C14 Laves phase LuRe2 (10-10) surface, 4.6 Å slab; PBEsol; surface energy 2.67 J/m²
GdCuGe (11-20) surface (space group P63/mmc), 6.3 Å slab; PBEsol; surface energy 1.66 J/m²
LaIr2In2 (100) surface (space group I4/mmm), 8.6 Å slab; HSE06 (remark: doubtful: it includes the strain energy of another functional's geometry); surface energy 1.10 J/m²
alpha-vanadium pentoxide (100) surface (space group Pmmn), 7.1 Å slab; r2SCAN+D3(BJ); surface energy 0.66 J/m²
AlB5N6 (space group C2), (100) surface, 7.9 Å film; MACE-MPA-0 (machine-learned potential); surface energy 2.07 J/m²
Au2Ag8In (100) surface (space group C2/m), 14.2 Å slab; PBEsol; surface energy 1.26 J/m²
Ta2Mo3 (110) surface (space group P4/mmm), 9.0 Å slab; r2SCAN+SOC (remark: doubtful: it includes the strain energy of another functional's geometry); surface energy 2.94 J/m²
In3GaPSb3 (space group R3m), (11-20) surface, 11.1 Å film; MACE-MPA-0 (machine-learned potential); surface energy 0.39 J/m²